We ran r2SCAN on the (11-20) facet of hexagonal V4InC2As in No. 187 (t_film = 4.5 Å) and found that its E_vac − EF is 4.46 eV.
We ran PBEsol on the (10-10) surface of Ca3AuSn3Ge2 in P-62m (19.6 Å film) and found that its E_vac − EF is 3.10 eV.
When the (001) facet of monoclinic Pt5P2 in No. 15 (t_film = 11.0 Å) is calculated with HSE06, the E_vac − EF is 4.81 eV.
We ran LDA on the (100) facet of orthorhombic Ga3NPAs in No. 44 (t_film = 7.4 Å) and found that its E_vac − EF is 5.00 eV.
We ran r²SCAN+SOC on the (110) facet of orthorhombic In2BiTe in No. 63 (t_film = 9.1 Å) and found that its E_vac − EF is 4.36 eV.
When the (0001) facet of rhombohedral Pt3Ag2 in No. 166 (t_film = 11.7 Å) is calculated with r²SCAN+SOC, the E_vac − EF is 5.82 eV.
We ran r²SCAN+SOC on the (100) facet of orthorhombic PtTe5 in No. 65 (t_film = 6.2 Å) and found that its E_vac − EF is 4.93 eV.
When a S substitutional on Te (next to 1 Ge and 2 Sb) in a sheet of GeSbTe3 (S doping level: 16.7%) is calculated with MS0 (remark: doubtful), the E_vac − EF is 5.27 eV.
We ran PBEsol on the (101) facet of tetragonal Zr5Te4 in No. 87 (t_film = 7.2 Å) and found that its E_vac − EF is 3.65 eV.
We ran PBEsol on the (010) facet of monoclinic Ba2SrReO6 in No. 12 (t_film = 11.9 Å) and found that its E_vac − EF is 2.58 eV.
We ran LDA on the (100) facet of tetragonal TaRh2Ni in No. 139 (t_film = 7.7 Å) and found that its E_vac − EF is 4.92 eV.
We ran PBEsol on the (100) surface of HfTiB4 in I-4m2 (6.4 Å film) and found that its E_vac − EF is 4.62 eV.
We ran r²SCAN+SOC on the (111) facet of cubic Ir2Si in No. 225 (t_film = 12.9 Å) and found that its E_vac − EF is 5.16 eV.
We ran LDA on the (11-20) facet of trigonal Ni2AgCuIn2 in No. 156 (t_film = 6.5 Å) and found that its E_vac − EF is 4.67 eV.
We ran optB88-vdW on the (110) facet of cubic Nb3V in No. 225 (t_film = 9.1 Å) and found that its E_vac − EF is 4.25 eV.
When the (100) facet of tetragonal Ti6RuFe in No. 139 (t_film = 10.6 Å) is calculated with N12, the E_vac − EF is 3.82 eV.
When the (101) surface of PtAl4Ge in P4/mmm (6.9 Å film) is calculated with HISS+SOC (remark: doubtful), the E_vac − EF is 3.93 eV.
We ran PBEsol on the (110) facet of tetragonal NbMo2 in No. 139 (t_film = 9.0 Å) and found that its E_vac − EF is 4.50 eV.
We ran r2SCAN on a (001)-oriented film of MgYPd (thickness t ≈ 13 Å (ordered-cell indices), La substitution at the outermost Y sites) and found that its E_vac − EF is 2.70 eV.
When the (100) surface of SrCu2Si2 in I4/mmm (8.3 Å film) is calculated with HSE06, the E_vac − EF is 3.87 eV.
We ran r2SCAN on a (010)-oriented film of AgF2 (argentic fluoride) (thickness t ≈ 11 Å) and found that its E_vac − EF is 7.44 eV.
We ran OFR2 on a (010)-oriented film of PdZn5 (thickness t ≈ 12 Å) and found that its E_vac − EF is 4.40 eV.
We ran r2SCAN on a (100)-oriented film of Ag2Sn (approx. thickness 7 Å, Zr instead of the outermost Sn) and found that its E_vac − EF is 3.63 eV.
When the (101) facet of tetragonal Sr2Ag in No. 140 (t_film = 10.5 Å) is calculated with r²SCAN+SOC, the E_vac − EF is 2.56 eV.